DFT results

a-HfO₂ with an OH site density of 6.7 sites/nm², reaction [C6H4FN]H* + Hf(NMe2)4 → [C6H4FN]Hf(NMe2)3* + HNMe2 (Hf(NMe2)4 = tetrakis(dimethylamido)hafnium) at a full inhibitor layer of FC6H4NH2 (bound by FC6H4NH2 + OH* → C6H5NF* + H2O; 3.3 per nm²), less one molecule per cell,, 1.19 nm² supercell, gas pressure 10 Pa by transition-state theory on optB88-vdW//r²SCAN+rVV10 (remark: not checked against measurements; one patch of a glass that a learned potential made; with estimated vibrations) -> log10[k(250 °C)/s⁻¹] for the adsorbed precursor state reacting 0.6
methylated a-SiO₂ (SiOCH model) with 2.8 Si-CH₃ and 1.4 OH per nm², reaction Ru(tmm)(CO)3 → Ru(tmm)(CO)2* + CO (Ru(tmm)(CO)3 = tricarbonyl(trimethylenemethane)ruthenium) at a full inhibitor layer of bis(dimethylamino)dimethylsilane (bound by SiMe2(NMe2)2 + H* → SiC4H12N* + C2H7N; 0.7 per nm²), 1.45 nm² supercell, gas pressure 10 Pa by transition-state theory on r²SCAN+rVV10 (remark: not checked against measurements; a spectator ligand has slipped on or left its metal; from a constrained structure, not a true saddle; one patch of a glass that a learned potential made; the constraint may raise the top; the slab may have a lower form; the true top may be higher; with estimated vibrations) -> log10[k(250 °C)/s⁻¹] for the adsorbed precursor state reacting -10.4